Computed values

formula	case	theory	remark	mean qB(P) [e]
tetragonal HfO₂:Al,P (P42/nmc, 6.25% Al and 6.25% P relative to all cations)	cell and ions relaxed to zero stress, single Hf₂₈Al₂P₂O₆₄ SQS cell	r2SCAN+rVV10	the tetragonal cell is distorted, and is tetragonal only on average	3.88